Computed values

Crystal & Symmetry & System & Theory & Remark & Result & experiment \\
\hline
oxidation of the Ge–Si bond in SiGe (modeled by the cluster GeH(SiH$_3$)$_2$-SiH$_3$) by H$_2$O$_2$ combined with NH$_3$ in aqueous solution & - & 3 further explicit waters, etchant at 1 mol/L, its parts already together, multistep oxidation & ωB97M-V/SMD//B3LYP-D4 & this method missed its lab check; ωB97M-V's barriers for Ge and SiGe are far above those from measured etch rates & ΔG‡(25 °C, largest rise from reactants or any earlier minimum) 77.7 kJ mol⁻¹; log10 of the pseudo-first-order Eyring rate constant per bond in s⁻¹ at 25 °C and 1 mol/L preassociated etchant -0.8 & - \\
amorphous In-Ga oxide (In:Ga = 1:2) & - & O atom (bonded to 1 In and 2 Ga at 1.84 to 2.12 Å), defect-free, quenched sample 5 & r2SCAN & such values missed their lab check; a learned potential made the glass & C_Q(¹⁷O) 5.00 MHz; EFG asymmetry parameter η 0.47 & - \\
amorphous oxide of In and Ga in the atomic ratio 1:1 & - & nearest metal to an H on metal at interstitial H (charge -1) & LAK on r2SCAN geometries & such values missed their lab check, which had only other elements; a learned potential made the glass; some sites include a lasting rearrangement of the glass; most sites probably have a lower form & ¹¹⁵In NMR quadrupolar coupling magnitude abs(C_Q), averaged over 12 In sites 274 MHz; magnitude of the ¹¹⁵In NQCC C_Q, lowest of 12 In-occupied sites 175 MHz; highest absolute value of C_Q(¹¹⁵In) across 12 sites occupied by indium 439 MHz; SD (1σ) of abs(C_Q) for ¹¹⁵In over 12 In sites 86 MHz; mean absolute value of C_Q(In-115) over the 4 sites bonded to 4 O plus 1 H 228 MHz; mean absolute value of C_Q(In-115) over the 6 sites bonded to 5 O plus 1 H 257 MHz & - \\
TiN & Fm-3m, No. 225 & (243) face, unreconstructed, vicinal to Ti-ended (111), lowest-energy edge termination in PBEsol at midway chemical potentials, whose least coordinated atom is Ti with 3 neighbours, with 1 more N atom per period than the crystal and its terraces would have & LDA on rescaled PBEsol geometries & not checked against measurements & vacuum work function 4.18 eV & TiN (Fm-3m): work function 4.7 eV \\
CH adsorbed on the mixed aluminum/cobalt-terminated (110) face of CoAl already covered with 7.7 Al(CH$_3$) species per square nanometer & - & 0.91 nm² cell & RPBE//rev-vdW-DF2 & the same calculation in rev-vdW-DF2 missed its lab check on clean surfaces; may include the slab's own magnetism & reaction energy of formation from gaseous CH$_4$ and gaseous H$_2$ 2.02 eV; adsorption energy difference from the bare surface (positive if weaker) 0.77 eV & - \\
c-In$_2$O$_3$ & - & nitrogen replacing oxygen ($\mathrm{N_{O}}$), net spin 1 μB at charge 0 and 0 μB at charge -1 & HISS + one-dimensional multiphonon theory with HSE06 coupling & the host also self-traps holes; other routes probably dominate; such values missed their lab check badly, and real capture can be far faster & hole trapping cross-section at room temperature, direct multiphonon mechanism, trap charge -1 before capture 4.4e-20 cm² & - \\
HfO$_2$ with an interfacial layer of SiO$_2$ on Si$_{0.75}$Ge$_{0.25}$(001) strained to match silicon & - & added S atom (bonded to 1 Si at 2.06 Å and 1 Ge at 2.31 Å with an angle of 96°; 0.1 Å into the Si0.75Ge0.25 from the Si0.75Ge0.25/SiO2 interface at the channel's upper face) at a Si dangling bond (backed by one Ge, one O and one Si) with added S (charge +1; at the Si0.75Ge0.25/SiO2 interface at the channel's upper face) in a stack & PBEsol ΔSCF on HSE06 geometries & atoms' shifts narrowly missed their lab check; one small model of the interface; the alloy is an ordered stand-in; the defect has rebonded away from its first site & S 2p3/2 line position on the binding-energy scale (Si$_{0.75}$Ge$_{0.25}$ VBM at zero, calibrated to one measured line) 162.14 eV & - \\
SiHCl adsorbed on Si/Ti-terminated C54-TiSi2(131) (axes a < b < c) & - & - & rev-vdW-DF2 & - & nearest-neighbour distance from adsorbate Si to surface Si 2.35 angstrom; minimum adsorbate–surface Si–Ti distance 2.65 angstrom; minimum adsorbate–surface Cl–Ti distance 2.50 angstrom; Si-H bond length of the adsorbed species 1.59 angstrom; Si-Cl bond length of the adsorbed species 2.32 angstrom & - \\